DFT results

crystal & space group & system & theory & remark & result \\
\hline
the reaction C2H2* → CHC* + H* on Mo(110) precovered with 10.7 O per nm² & - & 1.12 nm² cell & harmonic transition-state theory on rev-vdW-DF2 & this method missed its lab check on clean surfaces' barriers; the layer has a lower arrangement that the search missed; the layer rearranges into a higher form than its reference, and a lower one may exist & base-10 logarithm of the forward reaction rate constant in s⁻¹ at 200 °C -1.4; base-10 logarithm of the forward reaction rate constant in s⁻¹ at 300 °C 1.2; base-10 logarithm of the forward reaction rate constant in s⁻¹ at 400 °C 3.0 \\
Si$_{2}$CN$_{4}$ & Aea2, no. 41 & point defect O$_\text{N}$, on the 8b site with 1 C neighbours at a mean 1.21 Å & r2SCAN & - & unpaired-spin count for q = +1 0.0; unpaired-spin count for q = 0 1; unpaired-spin count for q = -1 0.0; O site-projected magnetic moment inside the PAW augmentation sphere, defect charge 0 0.10 μB \\
amorphous InGaZnO4 & - & O atom (bonded to 1 In, 1 Ga and 1 Zn at 1.86 to 2.10 Å), defect-free, quenched sample 1 & r2SCAN & such values missed their lab check; a learned potential made the glass & C_Q(¹⁷O) 4.30 MHz; quadrupole asymmetry parameter η 0.49 \\
α-quartz SiO$_{2}$ & P3$_{2}$21, no. 154 & Si-site vanadium, charge -1, spin 1, about C2 symmetry, nucleus: O with 2 Si at 1.60 to 1.63 Å, 3.56 Å from the atom with the most spin, mean of 4 alike & HSE06 & - & ¹⁷O principal hyperfine coupling constant (smallest in magnitude) -0.08 MHz; oxygen-17 hyperfine interaction tensor eigenvalue with the middle absolute value -0.13 MHz; largest-magnitude principal value of the ¹⁷O hyperfine tensor -0.79 MHz; core-polarisation term of the isotropic ¹⁷O HFCC 0.01 MHz \\
the gas-phase ion-pair formation e⁻ + MoHF2 → MoHF⁺ + F⁻ + e⁻ & - & - & B2GP-PLYP-D3(BJ)//ωB97X-D3(BJ) & not checked against measurements & reaction threshold energy from thermochemistry at 0 K 10.53 eV \\
amorphous HfO2 with 6.7 OH per nm² & - & reaction O-H* + Ru(dmbd)(CO)3 → O-Ru(CO)3(dmbd·H)* (Ru(dmbd)(CO)3 = tricarbonyl(2,3-dimethylbutadiene)ruthenium), 1.19 nm² cell & optB88-vdW//r2SCAN+rVV10 & r2SCAN+rVV10 missed its lab check on barriers; a lower path may exist; one patch of a glass that a learned potential made & surface reaction barrier starting from the adsorbed state 1.82 eV; transition-state level, with the zero of energy at the separated reactants 0.63 eV \\
CaF2 & Fm-3m & interstitial H, charge -1, atom: Ca with 8 F at 2.25 to 2.37 Å, 4.7 Å from the defect & r2SCAN & - & ground-state partial charge on calcium from Bader analysis 1.68 e \\
the gas-phase dissociative ionization e⁻ + MnCp(NH2) → Mn(NH2)⁺ + Cp + 2 e⁻ & - & - & r2SCAN-D4//ωB97X-D3(BJ) & not checked against measurements & reaction threshold energy from thermochemistry at 0 K 10.30 eV \\
adsorbed Al(C$_{2}$H$_{5}$)$_{2}$Cl on Al/Sc-terminated Al$_{3}$Sc(111) & - & - & detailed balance with unit sticking on r2SCAN+rVV10//rev-vdW-DF2 & the same calculation in rev-vdW-DF2 missed its lab check on binding energies & common logarithm of the desorption rate coefficient k$_{des}$ in s⁻¹ at 200 °C -0.4; common logarithm of the desorption rate coefficient k$_{des}$ in s⁻¹ at 300 °C 2.7; common logarithm of the desorption rate coefficient k$_{des}$ in s⁻¹ at 400 °C 4.9 \\
layered hexagonal phase of Al$_{0.67}$Sc$_{0.33}$N with a gallium cation fraction of 16.7%, constrained to stay flat & - & clamped to the wurtzite phase's (0001) plane at -3% biaxial strain, one quasi-random Al24Sc16Ga8N48 cell & r2SCAN & not checked against measurements & lattice parameter a 3.174 Å; c-axis lattice parameter 4.911 Å \\
gaseous Ru(CO)4(NMe3) & - & name: tetracarbonyl(trimethylamine)ruthenium & ωB97X-D3(BJ) & - & widest angle at ruthenium between Ru–C and Ru–N bonds 180 ° \\
homonuclear pair of neutral molybdenum atoms in isolation & - & lowest electronic state found, head-on collision, by centre-of-mass energy & scalar-relativistic PBE0 & not checked against measurements & closest-approach distance at 1000 eV 0.670 Å; closest-approach distance at 3000 eV 0.4755 Å \\
aqueous cleavage of the Si-H bond of Si(OH)-H on an edge of a ten-atom cage cut from silicon and capped with H, as on a (100) face (a cluster model of silicon) by water & - & 3 further explicit waters, in pure water, associative path & LC-ωPBE-D3(BJ)/SMD//B3LYP-D4 & this method missed its lab check & Gibbs free energy barrier at 25 °C (largest rise from the reactants or any preceding minimum) 104.5 kJ mol⁻¹; common logarithm of the transition-state theory (TST) rate per bond per second in pure water at 25 °C -5.5 \\
a-HfF$_{4}$ & - & reaction Hf* + F* + H(Me2amd)(g) → Hf(Me2amd)* + HF(g) (Me2amd = N,N'-dimethylacetamidinate) at a top Hf atom (originally bonded to 6 F), 1.39 nm² cell & r2SCAN+rVV10 & not checked against measurements; one site of one small amorphous model & ligand uptake energy (negative = exothermic) -0.55 eV \\
GaAs & - & point defect Cl$_\text{As}$, charge +1, spin 1/2, about C3v symmetry, nucleus: Ga with 4 As at 2.45 Å, 4.0 Å from the atom with the most spin, mean of 3 alike & HSE06 & this charge is never the stable one & spin density integrated over the atom's Voronoi cell 0.029 electrons; N$_{s}$↑ − N$_{s}$↓ in the atom's PAW sphere 0.010 electrons; p-orbital spin population in the atom's PAW sphere 0.010 electrons; d-orbital spin population in the atom's PAW sphere 0.004 electrons \\
tetragonal (P42/nmc) ZrO2 with Ge on 3.12% of the cation sites and Ti on 3.12% of the cation sites & - & stress-free, one quasi-random Zr30GeTiO64 cell & r2SCAN & not checked against measurements & pseudocubic short-axis length 5.082 Å; intermediate pseudocubic lattice constant 5.083 Å; largest of the three pseudocubic cell lengths 5.236 Å \\
amorphous Al$_{2}$O$_{3}$ surface with an OH density of 7.2 nm⁻² & - & reaction O-H* + MoO2Cl2 → O-MoO2Cl* + HCl at a full inhibitor layer of isopropanol (bound by iPrOH + OH* → C3H7O* + H2O; 3.6 per nm²), less one molecule per cell,, 1.11 nm² cell & r2SCAN+rVV10 & one patch of a glass that a learned potential made; the slab has a lower form & Bader partial charge on the reacting O atom in the transition-state structure -1.35 e; Bader partial charge on the reacting H atom in the transition-state structure 0.49 e; Bader partial charge on the reacting Mo atom in the transition-state structure 2.56 e; Bader partial charge on the reacting Cl atom in the transition-state structure -0.55 e \\
H/Si$_{0.5}$Ge$_{0.5}$(100)-(2×1) at a coverage of one H on each dimer atom & - & etch step (*Ge)(*GeH)(*Si)SiF + HF(g) → (*GeH)(*Si)SiF2 + *GeH (HF breaking the Si-Ge back bond), at the Si that starts bonded to F at 1.61, Si at 2.36, Ge at 2.39 and Ge at 2.46 Å, whose 2.39 Å bond breaks, 1.22 nm² cell & RPBE//r2SCAN+rVV10 & r2SCAN+rVV10 missed its lab check on barriers; one random arrangement of the alloy & E$_{act}$ (adsorbed reactants → TS) 1.49 eV; transition-state energy minus the sum of the isolated reactant energies 1.42 eV; back-reaction barrier 1.59 eV \\
Hf$_{0.5}$Zr$_{0.5}$O$_{2}$ (polar orthorhombic Pca2₁) doped with Yb on 12.5% of the cation sublattice and charge-balanced by vacancies on 3.12% of O sites & - & stress-free, one quasi-random Hf14Zr14Yb4O62 cell & LDA & not checked against measurements & bulk modulus (Voigt–Reuss–Hill average) 225 GPa; Hill shear modulus, G$_{H}$ 91 GPa \\
gas-phase dissociative electron attachment e⁻ + AlH2(iBu) → AlH2 + iBu⁻ & - & - & CCSD(T)//ωB97X-D3(BJ) & not checked against measurements & reaction threshold energy from thermochemistry at 0 K 3.23 eV \\
non-crystalline In–Ga–Zn oxide with [In]:[Ga]:[Zn] = 4:1:1 & - & O atom (bonded to 3 In and 1 Ga at 1.97 to 2.35 Å), defect-free, quenched sample 4 & r2SCAN & such values missed their lab check; a learned potential made the glass & C_Q(¹⁷O) 2.30 MHz; quadrupole asymmetry parameter η 0.40 \\
Ga-Zn-O in the amorphous phase (Ga:Zn at. ratio 1:5) & - & O atom (bonded to 4 Zn; 3.14 Å from the defect) at interstitial H (charge -1; as a hydroxyl; nearest metals Ga at 2.4 Å, Zn at 2.5 Å, Zn at 2.5 Å, Zn at 2.6 Å and Zn at 3.0 Å) & r2SCAN & not checked against measurements; a learned potential made the glass; it may ionize in a larger cell; metals trap two of the electrons, and in HSE06 such forms are almost never as stable as charge +1; includes a lasting rearrangement of the glass; without the cell's charged background, about 0.2 eV higher per unit of positive charge; with the core hole its sign may differ & ΔE$_{B}$(O 1s, initial state) with respect to the pristine-film O average 0.01 eV; initial-state O 1s core-level binding energy shift relative to the same atom in the defect-free structure 0.15 eV \\
amorphous In-Ga-Zn oxide (In:Ga:Zn = 4:2:3) & - & O atom (bonded to 2 In and 1 Ga; 2.69 Å from the defect) at an O vacancy holding two H (charge 0; as two H on metals; the missing O was bonded to 3 In; nearest metals In at 1.9 Å, In at 2.2 Å, In at 2.3 Å, Zn at 2.9 Å and Zn at 3.2 Å) & LAK on r2SCAN geometries & such values missed their lab check; a learned potential made the glass & C_Q(¹⁷O) 4.66 MHz \\
rhombohedral LaAlO3 & R-3c & interstitial Pt & HSE06 & a lower state may be missing; a further charge may be stable; this method missed its lab check & max. stable charge state q 2 e; minimum stable charge q$_{min}$ 0.00 e \\
3R-MoS$_{2}$ & R3m, no. 160 & point defect Ti$_\text{i}$ & r2SCAN+rVV10 & this charge state isn't settled & shortest Ti–S bond length, q = +1 2.40 Å \\
Cu & Fm-3m & free-standing 1.45 nm thick (111) film, 7 atomic layers & PBEsol on rescaled r2SCAN geometries & not checked against measurements & energy per atom relative to the bulk crystal at 0 K 0.158 eV atom⁻¹; energy relative to bulk, normalised to the nominal surface area (T = 0 K) 1.61 J m-2 \\
Ru(10$\bar{1}$5): cyclo[C(CHCH)CCCHCH]* → cyclo[C(CHC)CCCHCH]* + H* & - & - & optB88-vdW//rev-vdW-DF2 & the same calculation in rev-vdW-DF2 missed its lab check & activation barrier relative to the adsorbed reactant 0.57 eV \\
surface-bound CO on PtSi (011) in the b < a < c axis setting, Si-terminated & - & - & detailed balance with unit sticking on rev-vdW-DF2 & this method missed its lab check on binding energies & common logarithm of the desorption rate coefficient k$_{des}$ in s⁻¹ at 200 °C 9.2; common logarithm of the desorption rate coefficient k$_{des}$ in s⁻¹ at 300 °C 10.2; common logarithm of the desorption rate coefficient k$_{des}$ in s⁻¹ at 400 °C 10.9 \\
interstitial In in organosilicate glass (SiCOH) with a methyl-to-Si ratio of 1 & - & charge +2, Fermi level at mid-gap, mean over cells' lowest sites & PBEsol on r2SCAN geometries & not checked against measurements; the glass is a bond-switching model & solution energy with respect to elemental bulk In 4.85 eV; solution energy relative to an isolated In atom 2.13 eV \\
Si & - & point defect Mo$_\text{Si}$, charge -1, spin 1/2, about D2d symmetry, nucleus: Si with 4 Si at 2.35 to 2.36 Å, 5.94 Å from the atom with the most spin, mean of 4 alike & HSE06 & the isotropic part lacks core polarization & ²⁹Si isotropic hf coupling (A$_{xx}$ + A$_{yy}$ + A$_{zz}$)/3 -1.25 MHz; ²⁹Si dipolar hyperfine coupling T (A∥ = a$_{iso}$ + 2T) -0.30 MHz \\
ZnO & - & point defect N$_\text{i}$, charge +2, spin 1/2, about Cs symmetry, nucleus: Zn with 3 O at 1.89 to 1.96 Å and 1 N at 1.97 Å, 1.97 Å from the atom with the most spin & r2SCAN on HSE06 geometries & this charge is never the stable one & ⁶⁷Zn electric quadrupole coupling e²qQ/h 27.1 MHz; spin density integrated over the atom's Voronoi cell 0.001 electrons \\
AlH$_{2}$/Al$_{3}$Ti(110) (Al-terminated) & - & - & rev-vdW-DF2 & this method missed its lab check & formation energy from bulk Al and gaseous H$_{2}$ -0.35 eV \\